Computed values

NbTe8Ti2W (Pmm2) by r2SCAN+rVV10 => density 7.085 g/cm³, mean distance to the nearest neighbour 2.760 Å, lattice constant a 3.688 Å, lattice constant b 13.88 Å, lattice constant c 6.378 Å, mean distance from the Ti site to its 8 nearest neighbours 3.000 Å
Ni3Pd (Imm2), ↑↓↑↓ spin stacking of (100) planes by DFT-PBEsol => density 10.17 g/cm³, mean distance to the nearest neighbour 2.473 Å